Crystal  Symmetry  Case  Method  Remark  Result
AgInS<sub>2</sub>  R3m  -  AM05  -  mean density of states in a window of roughly ±0.4 eV centred on E<sub>F</sub> 0.170 states/eV per atom
LaCd<sub>3</sub>  Fm-3m  -  M11-L  -  mean density of states in a window of roughly ±0.4 eV centred on E<sub>F</sub> 0.353 states/eV per atom
NbVMo<sub>2</sub>B<sub>4</sub>  Amm2  -  r2SCAN  -  formation energy -0.70 eV atom⁻¹
Zr6Ga2CN  C2/m  1 + 1 superlattice  WC  doubtful: it includes the strain energy of another functional's geometry  formation energy -1.01 eV atom⁻¹
MgRu2CoC  P4/mmm  -  BLYP  -  mean density of states in a window of roughly ±0.4 eV centred on E<sub>F</sub> 1.139 states/eV per atom
RbAlP  C2/m  -  HSE06  -  m<sub>e</sub>* 0.45 mₑ
SrGeN  P4/nmm  -  PBEsol  -  volume per atom 18.1 Å^3/atom
Ni3Pd3Cd2  P-6m2  1 + 1 superlattice  PBEsol  -  mean density of states in a window of roughly ±0.4 eV centred on E<sub>F</sub> 1.111 states/eV per atom; spin polarisation in the vicinity of the Fermi level -41.00 %; maximum site-projected spin moment 0.526 μB
ZrTaV<sub>2</sub>Ge<sub>2</sub>  P4mm  -  MS2  -  mean density of states in a window of roughly ±0.4 eV centred on E<sub>F</sub> 0.451 states/eV per atom
K<sub>2</sub>AlInSb<sub>2</sub>  P2<sub>1</sub>/m  (4,4) superlattice  SG4  doubtful: it includes the strain energy of another functional's geometry  formation energy -0.24 eV atom⁻¹
Sr<sub>2</sub>SiGeO<sub>6</sub>  Pmma  (2,2) superlattice  r2SCAN  -  strong optical absorption onset E<sub>onset</sub> at 10 μm⁻¹ 6.345 eV; spectral reflectance at 589 nm 11.56 %; n(589 nm) 2.030; Im(ñ) at 589 nm 0.001; n(193 nm) 2.187; Im(ñ) at 193 nm 0.161
CaCu<sub>2</sub>O<sub>3</sub>  Pmmn  -  PBEsol  -  volume per atom 12.1 Å^3/atom
ZrPdPtSi<sub>2</sub>  I-4m2  -  TPSS  -  spectral reflectance at 589 nm 51.38 %; n(589 nm) 2.940; Im(ñ) at 589 nm 2.944; n(193 nm) 1.820; Im(ñ) at 193 nm 2.109
SrCaNi2Sn2Ge4  Aem2  2 + 2 superlattice  PBEsol  -  volume per atom 20.0 Å^3/atom
HfNiAuSi<sub>2</sub>  I-4m2  -  r2SCAN  -  mean density of states in a window of roughly ±0.4 eV centred on E<sub>F</sub> 0.330 states/eV per atom
Fe<sub>3</sub>Ru  P6<sub>3</sub>/mmc  -  TM  doubtful: it includes the strain energy of another functional's geometry  formation energy 0.15 eV atom⁻¹